Q: What does rev-vdW-DF2 give for OH adsorbed on N/Ti-terminated TiN(100)?
A: The shortest O–Ti bond length between adsorbate and surface is 1.87 Å and the oxygen–hydrogen bond length in the adsorbate is 0.97 Å.

Task: estimate the r2SCAN+rVV10 result for OH/C54-TiSi₂(001), clean surface (coverage 0.64 per nm², intact) (remark: the thin slab distorts; the surface is metastable, as it has a lower form).
Answer: shortest bond from adsorbate O to surface Ti 1.82 Å and largest change in O-H bond length on adsorption -0.015 Å

Task: estimate the r2SCAN+rVV10 result for SiPh(OMe)3 adsorbed on hydroxylated anatase TiO2(001), with 4.7 terminal OH per nm² (coverage 0.39 per nm², intact) (remark: the real surface's reconstruction is left out).
Answer: shortest bond from adsorbate O to surface Ti 2.00 Å, shortest bond from adsorbate Si to surface O 1.71 Å, largest change in Si-O bond length on adsorption 0.192 Å, largest change in Si-C bond length on adsorption 0.024 Å and largest change in C-O bond length on adsorption 0.016 Å